{"compound": "monoclinic RbAlP", "space_group": "C2/m", "system": "uniaxial ε_[010] = +1.6%, ε⊥ = 0", "method": "GLLB-SC", "direction-averaged hole mass mh (harmonic mean) [m₀]": 0.572}
{"compound": "wurtzite cadmium telluride", "space_group": "P6₃mc", "method": "rSCAN", "direction-averaged hole mass mh (harmonic mean) [m₀]": 0.242, "measured": "CdTe (zincblende, F-43m): hole mass = 0.66 m_e"}
{"compound": "monoclinic YAgSSe", "space_group": "P2₁", "system": "at 6 GPa", "method": "optB88-vdW", "direction-averaged hole mass mh (harmonic mean) [m₀]": 0.495}
{"compound": "triclinic C₆H₁₆B₂Cl₄N₂", "space_group": "P-1", "system": "+4.5% isotropic strain within the (001) plane", "method": "r2SCAN+D3(BJ)-ATM", "direction-averaged hole mass mh (harmonic mean) [m₀]": 4.836}
{"compound": "γ-magnesium hydride", "method": "r²SCAN", "direction-averaged hole mass mh (harmonic mean) [m₀]": 1.167, "G_VRH [GPa]": 37.04, "modulus of elasticity (Hill average) [GPa]": 89.76, "isotropic Poisson ratio (VRH)": 0.212, "polycrystalline P-wave velocity [km s⁻¹]": 8.254, "speed of sound (shear waves, polycrystal) [km s⁻¹]": 4.992}
{"compound": "monoclinic ordered BaHg₂Si₁.₅Ge₀.₅O₇", "space_group": "Pm", "method": "GGA-PBEsol", "direction-averaged hole mass mh (harmonic mean) [m₀]": 2.295}
{"compound": "orthorhombic ZrGeSiN₄", "space_group": "Imma", "system": "+0.5% isotropic strain within the (001) plane", "method": "GGA-PBEsol", "direction-averaged hole mass mh (harmonic mean) [m₀]": 0.721, "E_strained − E_unstrained [meV/atom]": 0.665, "average of the two in-plane principal stresses (tension taken as positive) [GPa]": 2.037}
{"compound": "triclinic C₈H₅IN₂O₆", "space_group": "P-1", "method": "rVV10", "remark": "doubtful", "direction-averaged hole mass mh (harmonic mean) [m₀]": 7.370}
{"compound": "monoclinic SrBa₂PbTe₄", "space_group": "P2/m", "method": "r²SCAN", "direction-averaged hole mass mh (harmonic mean) [m₀]": 0.637, "G_VRH [GPa]": 19.65, "modulus of elasticity (Hill average) [GPa]": 49.47, "isotropic Poisson ratio (VRH)": 0.259, "polycrystalline P-wave velocity [km s⁻¹]": 3.288}
{"compound": "orthorhombic NaAgO₂", "space_group": "Cmcm", "method": "r²SCAN", "direction-averaged hole mass mh (harmonic mean) [m₀]": 2.031}
{"compound": "NaSb", "space_group": "P21/c", "method": "r²SCAN", "direction-averaged hole mass mh (harmonic mean) [m₀]": 0.764}
{"compound": "orthorhombic C₄H₄I₂ZnN₂", "space_group": "Imma", "system": "at 6 GPa", "method": "optB88-vdW", "direction-averaged hole mass mh (harmonic mean) [m₀]": 0.445}
{"compound": "triclinic C₁₀H₂₄Cu₂N₄O₈", "space_group": "P-1", "system": "at 0.5 GPa", "method": "r2SCAN+D4", "remark": "not the ground state; doubtful", "direction-averaged hole mass mh (harmonic mean) [m₀]": 3.237}
{"compound": "triclinic Li₂AgTaSeS₃", "space_group": "P1", "method": "r²SCAN", "direction-averaged hole mass mh (harmonic mean) [m₀]": 2.122}
{"compound": "C4H4GaI3N2", "space_group": "P-1", "system": "+0.8% biaxial strain in the (001) plane", "method": "HSE06+D3(BJ)", "remark": "doubtful", "direction-averaged hole mass mh (harmonic mean) [m₀]": 1.986}
{"compound": "monoclinic ordered Ag₂Si₀.₅Ge₀.₅S₃", "space_group": "Cm", "system": "at 8 GPa", "method": "TPSS", "direction-averaged hole mass mh (harmonic mean) [m₀]": 0.865}
{"compound": "trigonal Hf₂PtS₆", "space_group": "P-3m1", "method": "r2SCAN+D3(BJ)", "direction-averaged hole mass mh (harmonic mean) [m₀]": 0.966, "G_VRH [GPa]": 30.30, "modulus of elasticity (Hill average) [GPa]": 73.80, "elastic stiffness constant C11 [GPa]": 170.2, "elastic stiffness constant C12 [GPa]": 37.49}
{"compound": "YGaO3", "space_group": "R3c", "method": "r²SCAN", "direction-averaged hole mass mh (harmonic mean) [m₀]": 2.272}
{"compound": "orthorhombic MgNb₂S₄", "space_group": "Pnnm", "method": "GGA-PBEsol", "direction-averaged hole mass mh (harmonic mean) [m₀]": 0.544}
{"compound": "tetragonal Li₂MnSiSe₄", "space_group": "I-42m", "system": "+0.75% isotropic strain within the (001) plane", "method": "MS2", "remark": "doubtful", "direction-averaged hole mass mh (harmonic mean) [m₀]": 1.727}
{"compound": "reidite (zirconium silicate)", "system": "-0.75% isotropic strain within the (110) plane", "method": "r²SCAN", "direction-averaged hole mass mh (harmonic mean) [m₀]": 1.577, "E_strained − E_unstrained [meV/atom]": 1.712, "average of the two in-plane principal stresses (tension taken as positive) [GPa]": -3.363}
{"compound": "orthorhombic CrFCl₂", "space_group": "Immm", "method": "HSE", "direction-averaged hole mass mh (harmonic mean) [m₀]": 1.780, "maximum local spin moment [Bohr magnetons]": 2.922}
{"compound": "monoclinic C₂H₆Hg₂O₆S₂", "space_group": "C2/c", "system": "at 4.5 GPa", "method": "MS0", "remark": "doubtful", "direction-averaged hole mass mh (harmonic mean) [m₀]": 1.923}
{"compound": "trigonal SiC (silicon carbide)", "space_group": "P3m1", "system": "under uniaxial strain of -1% in the [1-100] direction", "method": "GFN1-xTB (tight binding)", "direction-averaged hole mass mh (harmonic mean) [m₀]": 0.965, "E_strained − E_unstrained [meV/atom]": 1.249, "uniaxial stress σ (positive in tension) [GPa]": -3.544, "measured": "unstrained SiC (phase not stated): hole mass = 1 m_e (mean value)"}